compound, symmetry, case, method, BEEF-vdW nitrogen adsorption energy E_ads [eV]
Pr₁₂N₇F₂, C2/m, (001) slab, "BEEF-vdW, on RPBE's structures", -1.39
Th₂Co₂In, P4/mbm, (201) slab, "BEEF-vdW, on RPBE's structures", -1.20